Simulation summary

[HSE] an O vacancy with added F near the interface of HfO2 on GaN(0001), 0.8 Å into the amorphous HfO2 from interface 1, the Ga face, (0001), of GaN against HfO2 (remark: one site in one model; shallow levels aren't counted; includes a wider rearrangement of the stack): thermodynamically stable charge state for all Fermi levels in the GaN gap = 1 e